Calculated properties

Task: estimate the r2SCAN+rVV10 result for a Br atom (bonded to 3 Y of the surface) of reacted HBr (split into Br (on Y) and H (on O)) on C-type (bixbyite) Y2O3(111) without adsorbates (coverage 0.52 per nm²) (remark: other products may be lower).
Answer: minimum Br–Y bond distance to the substrate 3.02 angstrom, length of the longest bond from bromine to surface yttrium 3.16 angstrom and vertical position with respect to the top non-H surface atom prior to adsorption 1.1 angstrom